Simulation summary

Within r2SCAN+rVV10, CoCp2 adsorbed on bare Si0.5Ge0.5(100), with buckled dimers (p(2×2)) (intact molecule, surface coverage 0.82 nm^-2) (remark: partly dissociated, with a bond stretched by over 18%; one random arrangement of the alloy) is found to have a net Bader charge on the adsorbate of -0.40 e, a vacuum level shift on adsorption of -0.73 eV and a magnitude of the adsorbate's Hirshfeld spin moment of 1.02 μB.

atomic Ru adsorbed on Ru(0001) was studied in rev-vdW-DF2, where its net Bader charge on the adsorbate equals -0.05 e, its work function change on adsorption (one adsorbate per 1.02 nm²) equals -0.40 eV and its highest harmonic wavenumber of the adsorbate equals 211 cm-1.